Calculated properties

GaIn5Sb5As [No. 156], (0001)-plane biaxial strain: +1.5% | GGA-PBEsol | atomic volume 33.2 Å³ per atom
Mg-Cd-Hf-Ni compound Mg3CdHf4Ni6 [No. 6] | GGA-PBEsol | atomic volume 16.1 Å³ per atom
Y-Rh-Pt compound Y4Rh3Pt [No. 123], (110)-plane biaxial strain: +3% | r²SCAN | atomic volume 20.9 Å³ per atom
Sc-Au-Ni-Zn compound Sc4AuNi2Zn [No. 166] | HSE06 | atomic volume 17.5 Å³ per atom